First-principles data

Calculations on PbS(100) [Fm-3m] on top of CsPbF3(100) [Pm-3m] with r2SCAN+rVV10 yield a work of separation of 0.376 J/m^2, a minimum distance across the interface d_min of 2.64 angstrom and an interface dipole potential step ΔV of 1.69 eV. Calculations on Sr2Cd2SbAsF2 (space group Pmma, orthorhombic) with an optimally tuned hybrid (PBE-based, with a spin-orbit correction) yield a theoretical lowest direct band gap minus fundamental band gap from the optimally tuned hybrid of 0.00 eV. With r2SCAN+rVV10, we obtain for monolayer SnSe on Sb(0001) a work of separation without relaxation of 0.364 J/m^2, a sheet-to-surface distance of 3.19 angstrom, a work function Φ of the contact of 4.16 eV and a ΔE_vac on adding the sheet of -0.0114 eV. With DFT (r2SCAN), we obtain for the ZrGe2/BP(001) metal-semiconductor junction an interfacial energy γ of 1.00 J/m^2.